First-principles data

Q: What does TM give for the (100) facet of Mg-Y-Au compound Mg2YAu2 in No. 139 (film thickness 8.1 Å)?
A: The E_vac − EF is 3.68 eV.

Task: estimate the HSE06 result for a film, in (10-11) orientation, of Fe-Sn compound FeSn (film thickness ~8 Å) (remark: doubtful).
Answer: E_vac − EF 4.43 eV

Task: estimate the PBEsol result for the (001) surface of CrB4 in Pnnm (4.2 Å film).
Answer: E_vac − EF 4.79 eV

Task: estimate the r2SCAN+rVV10 result for the (001) surface of NiBiSe in P213 (9.2 Å film).
Answer: E_vac − EF 4.39 eV

Task: estimate the rVV10 result for the (101) facet of Ni2TlSe2 (nickel thallium selenide) in No. 139 (film thickness 3.7 Å).
Answer: E_vac − EF 4.56 eV

Q: What does vdW-DF-cx give for the (001) surface of Y4CTe2 in C2/m (14.6 Å film)?
A: The E_vac − EF is 2.65 eV.

Task: estimate the PBEsol result for the (11-20) surface of Sc2TeSe in P63/mmc (3.9 Å film).
Answer: E_vac − EF 3.88 eV

Q: What does r2SCAN give for the (110) half-Heusler TiIrAs surface (film thickness 10.4 Å)?
A: The E_vac − EF is 4.23 eV.